DFT results

At the r²SCAN molecular dynamics level, the recoil ejection of NH3 from the surface of non-crystalline Si3N4 with NH2 and NH, rearranged, then with added HF at an areal density of 5.2 nm⁻² (kick along the outward normal to the group NH3 as a whole, which has no covalent bonds to the surface and whose N lies 2.21 Å below the highest atom, 1.16 nm² cell at 0 K, one trajectory after a recoil of 0.5899 eV) (remark: may be off, as the trajectory didn't conserve energy well; a learned potential made the glass) shows a normal component of the NH3 kinetic energy after 20.8 fs of 0.53 eV, a normal component of the NH3 kinetic energy after 41.8 fs of 0.44 eV, a normal component of the NH3 kinetic energy after 65.8 fs of 0.35 eV, a normal component of the NH3 kinetic energy after 91.3 fs of 0.30 eV, a normal component of the NH3 kinetic energy after 119.8 fs of 0.26 eV and a normal component of the NH3 kinetic energy after 149.8 fs of 0.23 eV.